Calculated properties

crystal, symmetry, system, method, remark, result
alpha-quartz silica, P3221, "O vacancy complexed with a Hf-for-Si substitution, net spin moment: 1 μB for charge +1, 0 μB for charge 0", DD-r2SCAN, one charge is never the lowest (negative U); such values missed their lab check, emission width at 0 K (electron capture at charge +1) 0.71 eV; emission width at 0 K (hole capture at charge 0) 0.69 eV
bare Pt(111) surface, -, "inhibitor layer of butanethiol (bound by BuSH → C4H9S* + ½ H2), 1.67 nm² supercell, coverage of 0.6 molecules/nm²", r2SCAN+rVV10, -, mean length of the S-Pt bonds to the surface 2.29 Å; mean Bader charge of a molecule's largest adsorbed fragment 0.10 e; change in the cell's dipole moment from the uninhibited surface (positive if its positive end points outward) 0.55 e Å
surface-bound CH3O on the (211) facet of rhodium, -, slab area 1.07 × 10⁻¹⁴ cm² per cell, optB88-vdW//rev-vdW-DF2, "the surface itself rearranges; may be far too high, as forms that rebuild the surface were set aside", "mean formation energy per adsorbate (14.1 per nm², against CH4(g), H2O(g) and H2(g)) 1.66 eV"
"Sn(NMe2)4 adsorbed on hydroxylated anatase TiO2(001), with 4.7 terminal OH per nm²", -, "intact molecule, surface coverage 0.78 nm^-2", ωB97M-V//r2SCAN+rVV10, not checked against measurements; the real surface's reconstruction is left out, adsorption energy (negative if bound) -1.82 eV
InGaZnO4 with an amorphous structure, -, "O atom (bonded to 1 In, 1 Ga and 2 Zn; 3.04 Å from the defect) at interstitial H (charge -1; as H on metal; nearest metals Zn at 1.6 Å, Zn at 1.7 Å, In at 3.2 Å, In at 3.2 Å and Ga at 3.3 Å)", LAK on r2SCAN geometries, such values missed their lab check; a learned potential made the glass; usually not the lowest form at this charge, quadrupole coupling C_Q of ¹⁷O 2.56 MHz
GaAs (gallium arsenide), -, "V_Ga, charge state -3", PBEsol, "from a small supercell, whose images affect the defect strongly; a lower structure may have been missed; this charge state may not be the stable one", distance from the vacant site to As (the 4 nearest As) 2.13 Å
C-for-Si substitution at the fluorite NiSi2 Σ3 (111)[1-10] STGB, -, 1 solute atom per 0.88 nm², PBEsol, not checked against measurements, Rice-Wang change in the work of separation per solute atom (negative if embrittling) (solute at its most stable site on either fracture surface) -0.49 eV
InN (indium nitride), -, Cu-for-In substitution, HSE06, -, "distance from the Cu atom to its nearest neighbour, N (charge +2) 1.87 Å; displacement of the Cu atom from the lattice site (charge +2) 0.88 Å; distance from the Cu atom to its nearest neighbour, N (charge 0) 1.97 Å; displacement of the Cu atom from the lattice site (charge 0) 0.43 Å"
bare Cu(111) surface, -, "reaction C2H5S* + H2O → EtSH + OH* at a full inhibitor layer of ethanethiol (bound by EtSH → C2H5S* + ½ H2; 6.1 per nm²), A = 1.48 nm², P = 10 Pa", transition-state theory on rev-vdW-DF2//r2SCAN+rVV10, r2SCAN+rVV10 missed its lab check on layers' densities and losses; a lower path may exist, "log10 of the net rate per site in s⁻¹, ignoring competing reactions (150 °C) -13.8; log10 of the net rate per site in s⁻¹, ignoring competing reactions (250 °C) -10.1; log10 of the net rate per site in s⁻¹, ignoring competing reactions (350 °C) -7.7; log10 of the net rate per site in s⁻¹, ignoring competing reactions (450 °C) -6.0"
gas-phase HCl oxidative addition at the iridium center of [Ir(acac)(CO)2] affording [IrH(acac)Cl(CO)2], -, acac: acetylacetonate, ωB97X-D3(BJ), -, "Cl-H distance (broken bond, in the product) 2.79 Å; Cl-H Mayer bond order (broken bond, in the product) 0.02; Ir-Cl distance (new bond in the product) 2.34 Å; Ir-Cl Mayer bond order (new bond in the product) 0.75; Ir-H distance (new bond in the product) 1.57 Å; Ir-H Mayer bond order (new bond in the product) 0.86"
gas-phase oxidative addition MoCp(CO)(NO) + SiH2Cl2 → Mo(SiH2Cl)CpCl(CO)(NO), -, -, PBE0-D3(BJ)//ωB97X-D3(BJ) (ωB97X-V for some structures), the same calculation in ωB97M-V missed its lab check on activation energies, "activation enthalpy at 298 K (from separated reactants, singlet path) -70.1 kJ/mol"
vacant O site near the interface of (001)-oriented monoclinic HfO2 on amorphous SiO2, -, "3.5 Å from interface 2 in a-SiO2, coordinated by 2 Si", HSE06, one site in one model; includes a wider rearrangement of the stack; this method missed its lab check; includes rebonding, mass-weighted displacement ΔQ between the charge states (+2/0) 20.7 amu^½ Å
interstitial F at the metastable form of the coincidence interface of Al-terminated θ-CuAl2(001) with N-terminated WC-type TaN(0001), -, "solute at its lowest-energy site, one per 1.08 nm², with TaN strained 0.1% and -3.7% to fit a 3:15 surface-cell match at 15° rotation", r²SCAN, "an idealized interface, with no sites tried inside the TaN; the clean interface may be only metastable; a lower structure may exist", shortest F-Al distance from the solute 1.85 Å; shortest F-Cu distance from the solute 2.14 Å; Bader charge of the F solute -0.96 e; Voronoi volume of the F solute 14.2 Å³
an isolated pair of neutral Zn and In atoms, -, lowest electronic state found, scalar-relativistic r2SCAN, -, energy of the next electron configuration found above the lowest (1.8 Å apart) 0.72 eV; energy of the next electron configuration found above the lowest (2.4 Å apart) 0.79 eV; energy of the next electron configuration found above the lowest (2.6 Å apart) 0.55 eV
penetration of atomic fluorine into the silicon-terminated (10-12) surface of TaSi2, -, "1.0 × 10¹⁴ F atoms/cm², from the preferred adsorption site to the preferred site up to 2.15 Å below the surface", rev-vdW-DF2 + harmonic transition-state theory, not checked against measurements, log10 of the rate constant in s⁻¹ (200 °C) -23.0; log10 of the rate constant in s⁻¹ (300 °C) -16.9; log10 of the rate constant in s⁻¹ (400 °C) -12.6
CCCHCO(ads) on CoSi2(111) with Si termination, -, -, optB88-vdW//rev-vdW-DF2, the same calculation in rev-vdW-DF2 missed its lab check, "formation energy (against CH4(g), H2O(g) and H2(g)) 6.50 eV"